Task: estimate the hybrid DFT (HSE06) result for KCN (Cc) (at 0.5 GPa).
Answer: calculated band gap Eg 6.88 eV

Q: What does evGW@r²SCAN give for trigonal Na2PtC6N6 (P-31m)?
A: The calculated band gap Eg is 10.08 eV.

Task: estimate the PBE0 result for tetragonal SrSnO3 (I4/mcm).
Answer: calculated band gap Eg 4.22 eV
Measurements on SrSnO3 (Pnma) find a band gap of 3.93 eV.

Task: estimate the MS-B86bl result for TaNbPdS6 (Cm).
Answer: calculated band gap Eg 0.00 eV

Task: estimate the r²SCAN+D3(BJ) result for C12H16NiO2S8 (P-1).
Answer: calculated band gap Eg 0.67 eV

Q: What does DFT-LDA give for monoclinic AsOF (Cc)?
A: The calculated band gap Eg is 4.08 eV.

Q: What does DFT-LDA give for Hf4TaSe8Te2 (P3m1)?
A: The calculated band gap Eg is 0.00 eV.

Q: What does hybrid DFT (HSE06) give for CuAsSe (Pbcn)?
A: The calculated band gap Eg is 0.63 eV.